## ZnMnTe2 (space group R3m)
GGA-PBEsol results
remark: not the ground state; doubtful: the moment doesn't fit the electron count, so bands are partly filled on this k-mesh
largest spin moment on one atom: 4.211 μB

## α-LiH2N (space group I-4), neutral H vacancy (site 1 of 2), 32-atom simulation cell
GGA-PBEsol results
remark: doubtful
largest spin moment on one atom: 0.229 μB